compound, space group, system, functional, remark, result
SnGeSSe, P21/m, "2D slab, number of layers: 2", rev-vdW-DF2, -, cleaving energy 0.44 J/m²
InAs (indium(III) arsenide), -, "thin film exposing the (110) face, thickness ≈ 9 Å, N substituted for the outermost As", HSE06@PBE, "doubtful: the k-mesh, or the interpolation on it, may be too coarse", conduction band minimum below the vacuum level 5.16 eV
Al3InAsSb3, R3m, "(11-20) slab, 4.3 Å slab", HSEsol, -, calculated smallest direct gap 1.578 eV
KLiTe, P4/nmm, "neutral Va_Te center, +1.5% biaxial (001) strain, 24-atom supercell, elemental reference states", AM05, doubtful: it includes the strain energy of another functional's geometry, defect formation energy 3.89 eV
Ti2CuAl, P4/mmm, -, GGA-PBEsol, -, density of electronic states g(E) within roughly 0.4 eV on either side of the Fermi level 1.007 states/eV per atom; G_VRH 56.99 GPa; Hill Young's modulus EH 149.1 GPa; single-crystal elastic constant C11 174.3 GPa; single-crystal elastic constant C12 92.48 GPa; single-crystal elastic constant C13 115.0 GPa
SnCuO2, P4mm, "2D slab, layer number N = 1", PBE+D3(BJ), -, WF 5.06 eV
alpha′-Ag3In, Pm-3m, "neutral In interstitial, 32-atom cell, In-rich", vdW-DF, doubtful: it includes the strain energy of another functional's geometry, defect formation energy 3.39 eV
TiS2 (titanium(IV) sulfide), I-42d, "(110) slab, 9.5 Å slab", HSE03, -, ionization potential (IP) 6.91 eV
Cd3Se2S, Cmc21, "(010) slab, 11.0 Å slab", HSE06@PBE, -, ionization potential (IP) 6.35 eV
Zn2SnGeN4, Pc, "C_N center (site 3 of 4), 12.5% C substitution", r²SCAN, -, total magnetic moment per cell 1 μ_B; highest spin magnetic moment among all atomic sites 0.191 μ_B
HfZr5N6, P2/m, "O_N center (site 2 of 4), 1 out of 12", GGA-PBE, -, density of electronic states g(E) within roughly 0.4 eV on either side of the Fermi level 0.324 states/eV per atom
MgSnN2, R3m, "(11-20) surface, 6.8 Å film", GGA-PBEsol, -, E_surf 1.43 J/m²
Mo3S4Se2, Cm, -, LDA, -, hole effective mass mh* harmonically averaged over directions 0.750 m_e
GeHfSn2O8, P-4m2, -, GGA-PBEsol, -, V/N 26.9 Å³/atom
SrPbTi2O6, Fm-3m, -, GGA-PBE, doubtful, electron effective mass m* 0.63 m_e
C15 CaNi2, Fd-3m, "Cd substituting for Ca, 1 in 8", GGA-PBEsol, -, a 7.032 angstrom; average of the 16 shortest interatomic distances from the doping site 2.902 angstrom; per-atom volume change ΔV/V0 -1.598 %